HISS gives self-trapped holes (a peroxide at charge +2) in amorphous Ga-Zn oxide (Ga:Zn = 5:1) (mean over sites at the top of the valence band) (remark: a learned potential made the glass; not checked against measurements, and a related check on crystals missed) a (+2/0) charge transition level below the CBM of 3.03 eV and a (+2/0) charge transition level above the VBM of 1.37 eV. r2SCAN predicts that a Zn atom (bonded to 4 O; 2.74 Å from the defect) at an O vacancy holding one H (charge +1; as H on metal; the missing O was bonded to 1 In and 3 Zn; nearest metals Zn at 1.7 Å, In at 1.9 Å, Zn at 2.2 Å, Zn at 2.7 Å and In at 3.3 Å) in amorphous In-Zn-O with In:Zn = 1:2 (remark: not checked against measurements; a learned potential made the glass; without the cell's charged background, about 0.2 eV higher per unit of positive charge; with the core hole its sign may differ) has a Zn 1s XPS binding energy shift (initial-state approximation) referenced to the mean of all Zn sites in the defect-free film of 0.13 eV and an initial-state zinc 1s core-electron binding energy minus that of the same atom without the defect of 0.11 eV. PBEsol gives the band of the antisymmetric C-H stretch of CH3 bonded to N (the higher in wavenumber of 2 such; 2 modes per cell) at the reacting site before the step N-Hf(NH2)(NMe2)2* + NH3 → N-Hf(NH2)2(NMe2)* + HNMe2 (earlier: Hf(NMe2)4 binds at N-H and loses NMe2 as HNMe2, then NH3 replaces the grafted group's NMe2 with NH2, releasing HNMe2) on (0001) surface of β-Si3N4 bearing 6.0 NH2 and 6.0 NH per square nanometer (1.5 nm² cell) (remark: not checked against measurements) an infrared band strength per cell for out-of-plane polarisation of 2.1 km/mol. ωB97M-V/SMD//B3LYP-D4 with no outer waters gives the aqueous conversion of [Pb(C6H5O2)(H2O)2]⁺ (distorted seesaw, singlet, ligand bound by 1 phenolic O and 1 phenolic OH, protonated at coordinated phenolic O) to [Pb(C6H5O2)(H2O)4]⁺ (square pyramidal, singlet, ligand bound by 1 phenolic O, protonated at phenolic O) (balanced by liquid water; ligand, in any protonation state: catecholate) (remark: not checked against measurements) a Gibbs energy change under standard-state conditions at 25 °C of 20.2 kJ mol⁻¹.